First-principles data

formula; space group; case; theory; remark; result
polar orthorhombic hafnium oxide; Pca2_1; lanthanum substitutional on hafnium, charge +1, spin 1, about C1 symmetry, nucleus: La with 8 O at 2.28 to 3.03 Å, part of the defect, 4.7 Å from the atom with the most spin; HSE06; "a lower, rearranged state exists; the defect's images may have set the spin's place; the electron may be partly the host's own"; "spin density integrated over the atom's Voronoi cell 0.042 electrons; site-projected net spin of s character (PAW sphere) 0.005 electrons; N_p↑ − N_p↓ in the atom's PAW sphere 0.028 electrons; d-orbital spin population in the atom's PAW sphere 0.006 electrons; f-orbital spin population in the atom's PAW sphere 0.007 electrons"
hexagonal lanthanum oxide; P-3m1; nickel substitutional on lanthanum, charge -2, spin 1/2, about C1 symmetry, nucleus: La with 7 O at 2.37 to 2.74 Å and 1 Ni at 3.00 Å, 3.0 Å from the atom with the most spin; HSE06; -; "spin density integrated over the atom's Voronoi cell -0.007 electrons; N_p↑ − N_p↓ in the atom's PAW sphere -0.001 electrons; d-orbital spin population in the atom's PAW sphere -0.003 electrons; f-orbital spin population in the atom's PAW sphere -0.001 electrons"